First-principles data

Calculations on the reaction BH2* → BH* + H* (decomposition of an adsorbed fragment; the group's H moves to a surface Si atom that is three or more bonds from its site, and its B atom bonds to a surface Si atom that is two bonds from its site) at the two atoms of one dimer (Si-BH2 and Si-H) on otherwise clean Si(001)-2×1, strained by −3.0% in its plane (2.22 nm² cell) with transition-state theory on rev-vdW-DF2//r2SCAN+rVV10 (remark: r2SCAN+rVV10 missed its lab check on barriers; a state with two lone dangling bonds may have a lower, spin-polarized form; the surface rearranged as it relaxed) yield a log10 of the rate constant of crossing the barrier in s⁻¹ (400 °C) of 1.9, a log10 of the rate constant of crossing the barrier in s⁻¹ (600 °C) of 4.6, a log10 of the rate constant of crossing the barrier in s⁻¹ (800 °C) of 6.3 and a log10 of the rate constant of crossing the barrier in s⁻¹ (1000 °C) of 7.5.